Compound & Space group & System & Theory & Remark & Result \\
\hline
MnFe4Ni11 & Cm & +2.4% biaxial strain in the (010) plane & MACE-MPA-0 (machine-learned potential) & - & strain energy 8.202 meV/atom; mean in-plane normal stress in the tension-positive convention 4.564 GPa \\
MnRhNiPb & F-43m & - & RPBE & without LO-TO splitting & ω_max(Γ) 173 cm-1 \\
Li5Cl4Br & Immm & +1.2% biaxial strain in the (010) plane & CHGNet 0.3.0+D3(BJ) (machine-learned potential) & - & cell volume per atom 17.0 Å³/atom \\
MoSSe & Cm & -1.2% biaxial strain in the (100) plane & PBE+D3(BJ) & doubtful & average electron effective mass 0.51 mₑ \\
TaVC2 & P-6m2 & - & DFT (PBE) & - & cell volume per atom 10.2 Å³/atom \\
MnRuPtPd & Pmmm & - & MACE-MPA-0 (machine-learned potential) & not the ground state & compression modulus 199 GPa \\
Ga7P3Sb4 & R3m & -1% uniaxial strain along [0001] & BLYP+D3(BJ) & - & cell volume per atom 25.3 Å³/atom \\
SrB6 & Pm-3m & -1.6% uniaxial strain along [110] & vdW-DF-C09 & - & strain energy 1.698 meV/atom; uniaxial stress (+ tensile, − compressive) -3.213 GPa \\
Ti2Ni2AlSb & R3m & -0.8% biaxial strain in the (0001) plane & DFT (PBEsol) & - & lattice parameter a 4.034 Å; cell length c 20.17 Å; volumetric mass density 6.342 g cm⁻³; mean NN distance 2.437 Å; min. Ti–1NN distance 2.368 Å; longest Ti–neighbour distance in the first coordination sphere 2.950 Å \\
Cd2SeTe & P-4m2 & - & DFT (PBE) & - & energy relative to the R3m phase -3.56 meV/atom \\
CoNiGeSi & Pm & +2% uniaxial strain along [001] & DFT (PBEsol) & - & lattice parameter a 5.258 Å; lattice parameter b 3.151 Å; cell length c 5.952 Å; volumetric mass density 7.353 g cm⁻³; mean NN distance 2.287 Å; min. Ge–1NN distance 2.295 Å \\
CaGaSnH & P3m1 & - & DFT (LDA) & doubtful: the gap is so narrow that the bands may be crossed or inverted & calculated band-gap energy 0.10 eV \\